Calculations on gaseous V(NH2)⁻ (quartet, anion of: amidovanadium) with ωB97X-D3(BJ) yield a zero-point vibrational energy of 0.622 eV. With rev-vdW-DF2, we obtain for the surface reaction HCN(ads) → CN(ads) + H(ads) on C49-TiSi₂(021) with Si termination (lattice parameters a < c < b) (remark: not checked against measurements) an energy change of the surface reaction, each species adsorbed on its own of 0.36 eV. With PBE0-D3(BJ), we obtain for the gas-phase reaction Ni(dmamp)2 + HF → NiF(dmamp) + Hdmamp (dmamp: 1-dimethylamino-2-methyl-2-propoxo) (remark: not checked against measurements; a ground state's spin is unsure) a ΔH_298K for the reaction of 39.5 kJ/mol and an entropy change of the reaction at 298 K and 1 bar of 106 J/(mol K). Calculations on C₂H₂* → 2 CH* on Zn-precovered Ir(111) (15.5 Zn/nm²) (cell cross-section 1.03 nm^2) with r2SCAN+rVV10//rev-vdW-DF2 (remark: the same calculation in rev-vdW-DF2 missed its lab check on clean surfaces' barriers; the saddle has no imaginary mode on a rigid slab) yield an energy barrier for the surface reaction from the adsorbed initial state of 2.25 eV, a reverse activation barrier from the separately adsorbed products of 0.33 eV and a transition-state level on the energy profile, with the gas-phase reactant as zero of 1.16 eV. Calculations on the reaction BuNH2 → C4H10N* + H* (by N-H scission; BuNH2 = butylamine) on amorphous HfO₂ film surface with an areal OH density of 6.7/nm² (simulation cell cross-section 1.19 nm²) with r2SCAN+rVV10 (remark: one patch of a glass that a learned potential made) yield a dTS(H–O) of the bond formed in the reaction of 1.02 angstrom, a dTS(N–Hf) of the bond formed in the reaction of 2.14 angstrom, a dTS(N–H) of the bond cleaved in the reaction of 1.72 angstrom and a minimum possible magnitude of the transition state's imaginary frequency of 110 cm-1. With ωB97M-V//ωB97X-D3(BJ), we obtain for the gas-phase dissociation SnMe(OH)3⁺ → Sn(OH)3⁺ + CH3 (remark: not checked against measurements) a dissociation energy at 0 K of 1.03 eV. With one-shot HSE06 on r2SCAN+rVV10 orbitals and geometries, we obtain for a free-standing (001) film of 6 cation layers cut from polar orthorhombic (Pca21) Hf0.5Zr0.5O2 (polar axis c, Hf and Zr in alternate planes, at -1.5% biaxial strain, bare, faces named by its polarization as cut) (remark: not checked against measurements; the film left that phase as it relaxed, and what it became depends on the search; the k-mesh can miss a band edge) an ionisation energy EI on the P+ side of 8.24 eV, an ionization energy (IE) at the face with negative polarization charge of 8.24 eV, a χ (P⁺ surface) of 2.82 eV, an electron affinity (negative polarization face) of 2.82 eV and a calculated band gap Eg (counting any surface states) of 5.4 eV. With ωB97X-D3(BJ), we obtain for gaseous MnCl2 (name: manganese dichloride) a zero-point vibrational energy of 0.061 eV.